Computed values

Within rev-vdW-DF2, the surface reaction CH3CH(CH3)OH_ads → CH3CH(CH3)O_ads + H_ads on Ru(0001) with 2.0 × 10¹⁴ cm⁻² of preadsorbed CH2CHCHCH2 (1.02 nm² cell) is found to have a stretched O-H bond length in the TS geometry (bond breaking) of 1.42 Å, a ν‡ (magnitude of the imaginary frequency, fixed slab) of 1100 cm-1, a transition-state net Bader charge of the adsorbate of -0.40 e and a zero-point energy contribution to the forward activation barrier of -0.23 eV.